Calculated properties

Q: What does optB88-vdW//rev-vdW-DF2 give for the reaction N2H4* → 2 NH2* on Ru(0001) precovered with 1.3 (Cp) per nm² (1.59 nm² cell) (remark: the same calculation in rev-vdW-DF2 missed its lab check on clean surfaces' barriers; the clean surface's cell may differ in width)?
A: The energy of the transition state less that on the clean surface, both relative to the gas is 0.28 eV.

Q: What does optB88-vdW//rev-vdW-DF2 give for MoF6* dissociation to MoF5* + F* on H/Mo(110) with 5.3 H atoms/nm² (1.12 nm² cell) (remark: the same calculation in rev-vdW-DF2 missed its lab check on clean surfaces' barriers; DFT didn't follow the whole path; the saddle is mainly another motion than the bond's breaking; the clean surface's value is doubtful; further bonds break past the saddle; it binds differently on the clean surface)?
A: The energy of the transition state less that on the clean surface, both relative to the gas is -0.20 eV.

Q: What does optB88-vdW//rev-vdW-DF2 give for the reaction RhCp(CO)2* → Rh(CO)2* + (Cp)* on Rh(111) precovered with 1.3 (Cp) per nm² (1.57 nm² cell) (remark: the same calculation in rev-vdW-DF2 missed its lab check on clean surfaces' barriers; DFT didn't follow the whole path; the clean surface's value is doubtful)?
A: The energy of the transition state less that on the clean surface, both relative to the gas is -0.02 eV.